DFT results

We ran r2SCAN on S substituting for Al at the (112)[1-10] symmetric tilt grain boundary in θ-CuAl2 (substituting for Al 0.5 Å from the boundary plane, one solute atom per 0.83 nm²) (remark: not checked against measurements; the solute relaxes over 1 Å off that site) and found that its segregation energy E_seg (zero: solute substituting in bulk CuAl2, negative: bound) is -0.07 eV.